DFT results

r2SCAN+rVV10 predicts that an inhibitor layer of diethyl sulfide (bound by Et2S → C2H5S* + C2H5*) on bare Mo(110) (1.54 nm² cell) (remark: this method missed its lab check on layers' densities and losses) has a saturation coverage, until sites run out or further molecules gain over 2.1 eV less than the first of 2.6 molecules per nm².
RPBE//r2SCAN+rVV10 predicts that an inhibitor layer of ethanol (bound by EtOH → C2H5O* + ½ H2) on bare Pt(111) (1.67 nm² cell) (remark: r2SCAN+rVV10 missed its lab check on layers' densities and losses) has a saturation coverage, until sites run out or further molecules gain over 0.5 eV less than the first of 3.6 molecules per nm².
rev-vdW-DF2//r2SCAN+rVV10 gives an inhibitor layer of butylamine (bound by BuNH2 → C4H10N* + ½ H2) on bare TiN(100) (1.78 nm² cell) (remark: r2SCAN+rVV10 missed its lab check on layers' densities and losses) a saturation coverage, until sites run out or further molecules gain over 0.5 eV less than the first of 5.6 molecules per nm².
ωB97M-V//r2SCAN+rVV10 gives an inhibitor layer of butanethiol (bound by BuSH + NH2* → C4H9S* + NH3) on amorphous Si₃N₄ with 4.3×10¹⁴ cm⁻² NH₂ and 4.3×10¹⁴ cm⁻² NH (1.16 nm² of surface per supercell) (remark: r2SCAN+rVV10 missed its lab check on layers' densities and losses; one patch of a glass that a learned potential made; the slab has a lower form; this layer may not form) a saturation coverage, until sites run out or further molecules gain over 0.5 eV less than the first of 3.4 molecules per nm².